Computed values

r²SCAN predicts that FeRuIr$_4$ (#10) (remark: doubtful) has an atomic volume of 13.9 Å3/atom.

PET-MAD-S 1.6 (machine-learned potential) predicts that GaBPAs (#25) has an atomic volume of 16.7 Å3/atom.